DFT results

r²SCAN predicts that ScRhZn2 [I4/mmm] has a colour CIELAB (L*) of 77, a colour CIELAB (a*) of -3, a colour CIELAB (b*) of -5 and a colour CIELAB (C*) of 6.
r2SCAN+rVV10 predicts that RaYAgTe3 (radium yttrium silver telluride) [Cmcm] has an electrons per atom (filled shells, Ag 4d) of 9.9, a band centre from the valence band top (filled shells, Ag 4d) of -4.32 eV, an electrons per atom (filled shells, Y 4d) of 1.9, an electrons per atom (filled shells, Te 5s) of 1.8, a band centre from the valence band top (filled shells, Te 5s) of -10.71 eV and an electrons per atom (filled shells, Te 5p) of 4.9.
r²SCAN gives ScHfNiIr [F-43m] an electrons per atom (filled shells, Ir 5d) of 8.0 and a band centre from the Fermi level (filled shells, Ir 5d) of -3.62 eV.
r²SCAN predicts that intermetallic SrYAl4 [F-43m] has a states at the Fermi level of 0.46 per eV per atom.